reaction HF + Zr(OH)3(NHZrF3) → ZrF4 + Zr(OH)3(NH2) in aqueous solution, non-ionized species at 1 mol·L⁻¹ in pure water, solvent not modeled explicitly by r2SCAN-D4/SMD//B3LYP-D4 (remark: checked against only a few measurements; the continuum hydrates HF too weakly) → free energy of reaction ΔG_r (T = 25 °C) -111.2 kJ mol⁻¹
[CoF3(H2O)2]⁻ anion in water, trigonal bipyramidal, quartet by B3LYP-D4/C-PCM with no outer waters → max. harmonic vib. freq. 3828 cm-1